Simulation summary

Q: What does r2SCAN meta-GGA give for KBa6Rh2As (P-3m1)?
A: The E_f is -0.43 eV atom⁻¹.

Q: What does isotropic Eliashberg theory in PBEsol give for Nb3Si2 (P4/mbm, no. 127)?
A: The T_c (isotropic Migdal–Eliashberg) is 5.2 K.

Q: What does r2SCAN meta-GGA give for Li2AlF5 (Immm, no. 71)?
A: The cell volume per atom is 10.9 Å³ per atom.

Task: estimate the HSE06 hybrid DFT result for spinel CdSc2Se4.
Answer: calculated smallest direct gap 1.36 eV